Calculated properties

SevenNet-0 (machine-learned potential) run on WCrN2 (tungsten chromium nitride) (space group P-3m1) finished: ΔE_f = -0.43 eV/atom
MACE-MPA-0+D3(BJ) (machine-learned potential) run on ordered Sn0.5Ge0.5Se2 (space group P-421m) (remark: without LO-TO splitting) finished: highest optical phonon frequency at Γ = 187 1/cm
PBE run on Fe6Co6PtNi intermetallic (space group P4mm), -0.5% isotropic strain within the (100) plane finished: average volume per atom = 11.8 Å³ per atom
rev-vdW-DF2 run on ordered Hf0.25Zr0.75O2 (space group P-4m2), (001) in-plane biaxial strain of +1.6%, no out-of-plane cell relaxation (remark: doubtful) finished: hole effective mass (harmonic mean over directions) = 1.496 m_e